Calculated properties

crystal	case	method	remark	band position (harmonic approximation) [cm⁻¹]	harmonic freq. (deuterated, H → D) [cm⁻¹]
α-cristobalite SiO₂(101) surface with 4.9 single silanol groups per nm²	band of the Si-O stretch of O bonded to Hf and Si (mixed with the Hf-O stretch of O bonded to Hf and Si; one mode per cell) at the reacting site before the step Hf-O-H* + Hf(NMe2)4 → Hf-O-Hf(NMe2)3* + HNMe2 (earlier: HfCl4 binds at O-H and loses Cl as HCl, then H2O replaces the grafted group's Cl with OH, releasing HCl (three times)), 1.6 nm² cell	r2SCAN+rVV10	such values missed their lab check in r2SCAN+rVV10	1051	1045